Calculated properties

PBE run on Hf₂ZrTiN₄ (I4/mmm) finished: density of states N(E) averaged over approximately E_F ± 0.4 eV = 0.370 states/eV per atom